Simulation summary

hexagonal La2O3 (P-3m1), Mn on La's site, charge 0, spin 2, about C1 symmetry, nucleus: La with 7 O at 2.34 to 2.98 Å, 3.91 Å from the atom with the most spin
functional: DD-PBE0 on HSE06 geometries
remark: hardly checked against measurements for such a metal; the isotropic part lacks core polarization
isotropic HFCC for lanthanum-139: 3.56 MHz
lanthanum-139 axial hyperfine parameter b (with A∥ = a + 2b): 0.35 MHz